Computed values

With r2SCAN meta-GGA, we obtain for chromium impurity at the CSL Σ5 (310)[001] symmetric tilt boundary in fcc copper (one solute atom per 0.81 nm²) (remark: not checked against measurements) a free-surface segregation energy from a substitutional site in bulk Cu (negative if bound) (solute left where the cleavage finds it) of -0.15 eV.